Simulation summary

Q: What does LDA give for a nanosheet of monoclinic Sn₃S₃Se₂Te (space group Cm) (2 ML) (remark: doubtful)?
A: The IP is 5.92 eV.